DFT results

At the r²SCAN+rVV10 level, a freestanding (111)-oriented monoclinic Hf0.5Zr0.5O2 (P21/c) thin film with a thickness of 5 cation layers (layered Hf/Zr ordering, 3 adsorbed H2O per face, 49 Å² surface cell) (remark: not checked against measurements; sensitive to the arrangement of H) shows a vertical distance from cation layer 1 to cation layer 2, counted from the face where the vacuum level is higher of 2.833 Å, a vertical distance from cation layer 2 to cation layer 3, counted from the face where the vacuum level is higher of 2.829 Å, a vertical distance from cation layer 3 to cation layer 4, counted from the face where the vacuum level is higher of 2.828 Å and a vertical distance from cation layer 4 to cation layer 5, counted from the face where the vacuum level is higher of 2.836 Å. According to r²SCAN+rVV10, a free-standing (011) film of 8 cation layers cut from polar orthorhombic (Pca21) HfO2 (polar axis c, with 2 H2O taken up on each face per 37 Å² cell) (remark: not checked against measurements) has a cation layer 1–2 spacing (numbering from the +P face) of 1.498 Å, a cation layer 2–3 spacing (numbering from the +P face) of 1.939 Å, a cation layer 3–4 spacing (numbering from the +P face) of 1.742 Å, a cation layer 4–5 spacing (numbering from the +P face) of 1.839 Å, a cation layer 5–6 spacing (numbering from the +P face) of 1.726 Å and a cation layer 6–7 spacing (numbering from the +P face) of 1.868 Å. At the r²SCAN+rVV10 level, a freestanding (010)-oriented monoclinic ZrO2 (P21/c) thin film with a thickness of 6 cation layers (surface oxygen replaced by chlorine (2 Cl per O), 1 O exchanged per side per 27 Å²) (remark: not checked against measurements) shows a cation sublattice layer spacing L1–L2 (L1 at the surface, both faces averaged) of 2.632 Å, a cation sublattice layer spacing L2–L3 (L1 at the surface, both faces averaged) of 2.615 Å and a cation sublattice layer spacing L3–L4 (L1 at the surface, both faces averaged) of 2.622 Å. According to r²SCAN+rVV10, a cubic MgO (110) slab model (rock salt, Fm-3m, 10 cation layers, no substrate) (2×2 surface unit cell, area 50 Å², HF adsorbed on both sides, 2 on each) (remark: not checked against measurements) has a cation sublattice layer spacing L1–L2 (L1 at the surface, both faces averaged) of 1.441 Å, a cation sublattice layer spacing L2–L3 (L1 at the surface, both faces averaged) of 1.496 Å, a cation sublattice layer spacing L3–L4 (L1 at the surface, both faces averaged) of 1.480 Å, a cation sublattice layer spacing L4–L5 (L1 at the surface, both faces averaged) of 1.480 Å and a cation sublattice layer spacing L5–L6 (L1 at the surface, both faces averaged) of 1.483 Å. According to r²SCAN+rVV10, a self-standing TiO2(010) film of 8 cationic layers derived from the bulk brookite structure (clean slab, indexed to a 9.2 × 5.4 × 5.1 Å bulk cell) (remark: not checked against measurements) has a cation sublattice layer spacing L1–L2 (L1 at the surface, both faces averaged) of 2.695 Å, a cation sublattice layer spacing L2–L3 (L1 at the surface, both faces averaged) of 2.723 Å, a cation sublattice layer spacing L3–L4 (L1 at the surface, both faces averaged) of 2.722 Å and a cation sublattice layer spacing L4–L5 (L1 at the surface, both faces averaged) of 2.721 Å. At the r²SCAN+rVV10 level, a free-standing (001) film of 6 cation layers cut from θ (C2/m) Al2O3 (indexed on a 11.8 × 2.9 × 5.6 Å cell, 2×1 cell, with 5 H2O taken up on each face per 34 Å² cell) (remark: not checked against measurements) shows a cation sublattice layer spacing L1–L2 (L1 at the surface, both faces averaged) of 2.613 Å, a cation sublattice layer spacing L2–L3 (L1 at the surface, both faces averaged) of 2.841 Å and a cation sublattice layer spacing L3–L4 (L1 at the surface, both faces averaged) of 2.608 Å. At the r²SCAN+rVV10 level, a free-standing SnO2(101) thin film (rutile, P42/mnm, 6 cation layers) (surface substitution 3 O → 2 N, coverage 1 per 27 Å² on each side) (remark: not checked against measurements) shows a cation sublattice layer spacing L1–L2 (L1 at the surface, both faces averaged) of 2.207 Å, a cation sublattice layer spacing L2–L3 (L1 at the surface, both faces averaged) of 2.669 Å and a cation sublattice layer spacing L3–L4 (L1 at the surface, both faces averaged) of 2.649 Å. At the r²SCAN+rVV10 level, a β-Ga2O3(-201) slab in vacuum (6 cation layers, bulk space group C2/m) (indexed using lattice parameters 12.2, 3.0 and 5.8 Å, 2×1 simulation cell, 1 NH3 per 45 Å² added to each of the two surfaces) (remark: not checked against measurements; sensitive to the arrangement of H) shows a vertical distance from cation layer 1 to cation layer 2, counted from the face where the vacuum level is higher of 1.910 Å, a vertical distance from cation layer 2 to cation layer 3, counted from the face where the vacuum level is higher of 2.866 Å, a vertical distance from cation layer 3 to cation layer 4, counted from the face where the vacuum level is higher of 1.824 Å, a vertical distance from cation layer 4 to cation layer 5, counted from the face where the vacuum level is higher of 2.866 Å and a vertical distance from cation layer 5 to cation layer 6, counted from the face where the vacuum level is higher of 1.902 Å. According to r²SCAN+rVV10, a free-standing (100) film of 6 cation layers cut from body-centred tetragonal (P42/mnm) GaN (indexed using lattice parameters 5.5, 5.5 and 3.2 Å, 2×1 simulation cell, 2 HF per 35 Å² added to each of the two surfaces) (remark: not checked against measurements) has a cation sublattice layer spacing L1–L2 (L1 at the surface, both faces averaged) of 2.766 Å, a cation sublattice layer spacing L2–L3 (L1 at the surface, both faces averaged) of 2.740 Å and a cation sublattice layer spacing L3–L4 (L1 at the surface, both faces averaged) of 2.736 Å. According to r²SCAN+rVV10, a free-standing GeO2(110) thin film (rutile, P42/mnm, 4 cation layers) (both in-plane lattice parameters strained by +2%, bare faces) (remark: not checked against measurements) has a cation sublattice layer spacing L1–L2 (L1 at the surface, both faces averaged) of 3.126 Å and a cation sublattice layer spacing L2–L3 (L1 at the surface, both faces averaged) of 3.101 Å.